Calculated properties

With r2SCAN+rVV10//rev-vdW-DF2, we obtain for the bond scission of adsorbed MoO(OH)Br₂ that gives MoO₂Br₂* and H* on molybdenum (111) (remark: this method puts whole depositions too far uphill) an energy of reaction with all species adsorbed separately of -0.93 eV. Calculations on the reaction C2F3O2* → C2F3O* + O* at a full inhibitor layer of CF3COOH (bound by CF3COOH → C2O2F3* + ½ H2; 6.3 per nm²) on clean Ru(0001) (slab cell with a surface area of 1.57 nm²) with rev-vdW-DF2//r2SCAN+rVV10 (remark: r2SCAN+rVV10 missed its lab check on layers' densities and losses; the products may lie far above their lowest places) yield a ΔE_rxn to the adsorbed products of 0.87 eV.